{"compound": "Ta(110)-supported Sb5 cluster", "system": "without surface reaction", "method": "DFT-PBEsol", "remark": "the same calculation in r2SCAN+rVV10 missed its lab check", "energy of the heaped or upright form less the flat-lying form [eV]": 4.93}
{"compound": "reaction CNH* → NH* + C* on Ni/Si-terminated NiSi(010) (axes b < a < c)", "method": "harmonic transition-state theory on rev-vdW-DF2", "remark": "this method missed its lab check on barriers", "log10 of the forward rate constant in s⁻¹ (200 °C)": 1.8, "log10 of the forward rate constant in s⁻¹ (300 °C)": 3.8, "log10 of the forward rate constant in s⁻¹ (400 °C)": 5.2, "log10 of the backward rate constant in s⁻¹ (300 °C, per site at unit coverages)": -3.1}
{"compound": "the gas-phase silylation InF3 + SiH4 → In(SiH3)F2 + HF", "method": "r²SCAN-D4//ωB97X-D3(BJ)", "remark": "not checked against measurements", "reaction enthalpy at 298 K [kJ/mol]": -19.4}
{"compound": "the gas-phase ion-pair formation e⁻ + SnH3(NEt2) → SnH2(NEt2)⁺ + H⁻ + e⁻", "method": "PBE0-D3(BJ)//ωB97X-D3(BJ)", "remark": "not checked against measurements", "thermochemical threshold energy at 0 K [eV]": 8.76}
{"compound": "gaseous HfCl3(NSi2H6)⁻", "system": "doublet, anion of: trichloro(disilylamido)hafnium", "method": "ωB97X-D3(BJ)", "zero-point energy [eV]": 1.634}
{"compound": "isolated neutral Sc–Ti atom pair", "system": "lowest-lying state found, taken as positive with the positive pole at Ti", "method": "scalar-relativistic r²SCAN", "dipole moment (0.5 Å apart) [D]": -0.59, "dipole moment (0.6 Å apart) [D]": 0.01, "dipole moment (0.7 Å apart) [D]": 0.57, "dipole moment (0.8 Å apart) [D]": 0.45, "dipole moment (0.9 Å apart) [D]": 0.26, "dipole moment (1 Å apart) [D]": 0.27}
{"compound": "tetragonal Pd₅ZnP", "space_group": "P4/mmm", "method": "r²SCAN + spin-orbit coupling", "remark": "not checked against measurements", "electron-phonon coupling constant λ": 0.226, "transport electron-phonon coupling constant λ_tr (along a)": 0.232, "transport electron-phonon coupling constant λ_tr (along c)": 0.245, "logarithmic average phonon energy ω_log [meV]": 13.1}
{"compound": "cubic cobalt disilicide", "space_group": "Fm3̄m", "system": "Taᵢ diffusion", "method": "DFT-r2SCAN", "Bader charge of Ta (at the transition state) [e]": 0.88, "magnetic moment of Ta (at the transition state) [μB]": 0.0, "relaxation volume (at the transition state) [Å³]": 16.7, "shortest Ta-Si distance (at the transition state) [Å]": 2.39, "shortest Ta-Co distance (at the transition state) [Å]": 2.82}